Simulation summary

crystal; case; theory; remark; oxygen-17 quadrupolar coupling C_Q [MHz]
non-crystalline InGaZnO₄ formed by cooling at 270 kelvin per picosecond; "O atom (bonded to 1 In, 1 Ga and 1 Zn; 2.70 Å from the defect) at interstitial H (charge -1; as a hydroxyl; nearest metals Ga at 2.4 Å, In at 2.5 Å, Zn at 2.5 Å, In at 2.8 Å and In at 2.8 Å)"; HSE06 on r²SCAN geometries; "such values missed their lab check; a learned potential made the glass; metals trap two of the electrons, and in HSE06 such forms are almost never as stable as charge +1; includes a lasting rearrangement of the glass"; 4.50